{"compound": "alpha-quartz SiO2", "space_group": "P3221", "system": "-3.6% uniaxial strain along [0001], other dimensions held", "method": "PBE+D3", "energy relative to the unstrained structure [meV/atom]": 6.066, "σ (uniaxial, tension positive) [GPa]": -4.516}
{"compound": "Hf3SiO8", "space_group": "Immm, No. 71", "system": "+1.6% uniaxial strain along [010]", "method": "GGA-PBE", "energy relative to the unstrained structure [meV/atom]": 3.466, "σ (uniaxial, tension positive) [GPa]": 6.285}
{"compound": "BiSb3Te6", "space_group": "Cm, No. 8", "system": "-2.4% biaxial strain in the (100) plane", "method": "PBE+D3(BJ)", "energy relative to the unstrained structure [meV/atom]": 8.199, "mean in-plane normal stress in the tension-positive convention [GPa]": -1.703}
{"compound": "In", "space_group": "I4/mmm, No. 139", "system": "+1.2% biaxial strain in the (001) plane", "method": "PET-MAD-S 1.6 (machine-learned potential)", "energy relative to the unstrained structure [meV/atom]": 0.679, "mean in-plane normal stress in the tension-positive convention [GPa]": 0.328}
{"compound": "BaSrTa2O6", "space_group": "Amm2, No. 38", "system": "+0.8% uniaxial strain along [100]", "method": "GGA-PBEsol", "energy relative to the unstrained structure [meV/atom]": 0.603, "σ (uniaxial, tension positive) [GPa]": 1.950}
{"compound": "Fe7Co", "space_group": "Im-3m, No. 229", "system": "+2.4% biaxial strain in the (001) plane", "method": "EAM (force field)", "energy relative to the unstrained structure [meV/atom]": 7.934, "mean in-plane normal stress in the tension-positive convention [GPa]": 4.568}
{"compound": "ordered In0.5Sc0.5N", "space_group": "P3m1, No. 156", "system": "+2% uniaxial strain along [1-100]", "method": "MACE-MPA-0+D3(BJ) (machine-learned potential)", "energy relative to the unstrained structure [meV/atom]": 2.262, "σ (uniaxial, tension positive) [GPa]": 2.470}
{"compound": "Na3ClI2", "space_group": "P-3m1", "system": "-1.5% biaxial strain in the (0001) plane", "method": "GGA-PBE", "energy relative to the unstrained structure [meV/atom]": 1.691, "mean in-plane normal stress in the tension-positive convention [GPa]": -0.495}
{"compound": "ZrPCl", "space_group": "P3m1, No. 156", "system": "-2.4% biaxial strain in the (0001) plane", "method": "r2SCAN+rVV10", "energy relative to the unstrained structure [meV/atom]": 11.85, "mean in-plane normal stress in the tension-positive convention [GPa]": -3.354}
{"compound": "C3Si", "space_group": "P-4m2, No. 115", "system": "-2% biaxial strain in the (001) plane", "method": "Tersoff (force field)", "energy relative to the unstrained structure [meV/atom]": 77.89, "mean in-plane normal stress in the tension-positive convention [GPa]": -52.29}
{"compound": "delta′-Ti2N", "space_group": "I41/amd, No. 141", "system": "+0.75% biaxial strain in the (001) plane", "method": "GFN1-xTB (tight binding)", "energy relative to the unstrained structure [meV/atom]": 0.902, "mean in-plane normal stress in the tension-positive convention [GPa]": 1.484}
{"compound": "Al8AsPSb6", "space_group": "Amm2", "system": "+3.6% shear strain between [001] and [100]", "method": "GGA-PBEsol", "energy relative to the unstrained structure [meV/atom]": 4.379, "tangential stress [GPa]": 1.433}
{"compound": "WO3", "space_group": "P-421m, No. 113", "system": "+0.5% uniaxial strain along [110]", "method": "MACE-MPA-0 (machine-learned potential)", "energy relative to the unstrained structure [meV/atom]": 0.162, "σ (uniaxial, tension positive) [GPa]": 0.829}
{"compound": "Ga2AlAs3", "space_group": "P3m1, No. 156", "system": "-1% uniaxial strain along [11-20]", "method": "MACE-MPA-0 (machine-learned potential)", "energy relative to the unstrained structure [meV/atom]": 0.700, "σ (uniaxial, tension positive) [GPa]": -0.954}
{"compound": "orthorhombic MgSiN2", "space_group": "Pna21, No. 33", "system": "+1% uniaxial strain along [100]", "method": "PET-OMat-S (machine-learned potential)", "energy relative to the unstrained structure [meV/atom]": 0.819, "σ (uniaxial, tension positive) [GPa]": 2.465}
{"compound": "Fe3Pt3PdNi5", "space_group": "Pm, No. 6", "system": "+1% uniaxial strain along [100]", "method": "PET-OMat-S (machine-learned potential)", "energy relative to the unstrained structure [meV/atom]": 0.825, "σ (uniaxial, tension positive) [GPa]": 2.023}
{"compound": "K6ZnS4", "space_group": "P63mc", "system": "+0.75% uniaxial strain along [11-20]", "method": "MACE-MPA-0 (machine-learned potential)", "energy relative to the unstrained structure [meV/atom]": 0.166, "σ (uniaxial, tension positive) [GPa]": 0.240}
{"compound": "1T-SnSSe", "system": "+1.2% biaxial strain in the (0001) plane", "method": "SevenNet-0+D3(BJ) (machine-learned potential)", "energy relative to the unstrained structure [meV/atom]": 2.247, "mean in-plane normal stress in the tension-positive convention [GPa]": 1.270}
{"compound": "ordered Ge0.5Si0.5O2", "space_group": "C2, No. 5", "system": "+2.4% uniaxial strain along [100]", "method": "SevenNet-l3i5 (machine-learned potential)", "energy relative to the unstrained structure [meV/atom]": 1.717, "σ (uniaxial, tension positive) [GPa]": 1.452}
{"compound": "Mg3F2Br4", "space_group": "I4/mmm, No. 139", "system": "+2.4% biaxial strain in the (001) plane", "method": "PET-MAD-S 1.6 (machine-learned potential)", "energy relative to the unstrained structure [meV/atom]": 5.350, "mean in-plane normal stress in the tension-positive convention [GPa]": 1.323}
{"compound": "MnB2", "space_group": "P6/mmm, No. 191", "system": "+3% biaxial strain in the (0001) plane", "method": "SevenNet-l3i5 (machine-learned potential)", "energy relative to the unstrained structure [meV/atom]": 15.51, "mean in-plane normal stress in the tension-positive convention [GPa]": 11.47}
{"compound": "TiO2", "space_group": "P3221", "system": "+2.4% biaxial strain in the (0001) plane", "method": "GGA-PBEsol", "remark": "doubtful: it includes the strain energy of another functional's geometry", "energy relative to the unstrained structure [meV/atom]": 7.869}
{"compound": "ordered W0.5Mo0.5O3", "space_group": "Amm2, No. 38", "system": "+3% biaxial strain in the (001) plane, other dimensions held", "method": "vdW-DF-C09", "energy relative to the unstrained structure [meV/atom]": 32.84, "mean in-plane normal stress in the tension-positive convention [GPa]": 13.72}
{"compound": "Ba2ZrSi2O8", "space_group": "P4bm", "system": "+3% biaxial strain in the (001) plane", "method": "PET-MAD-S 1.6 (machine-learned potential)", "energy relative to the unstrained structure [meV/atom]": 16.01, "mean in-plane normal stress in the tension-positive convention [GPa]": 5.628}